First-principles data

crystal & space group & functional & elastic Debye temperature [K] \\
\hline
Al3N2P & P3m1 & GGA-PBEsol & 633.0 \\
Sr3CaO4 & Cmmm & GGA-PBEsol & 474.8 \\